Calculated properties

Ag2HgGeSe4 [Pmn21] by hybrid DFT (HSE06) → calculated energy band gap 0.6 eV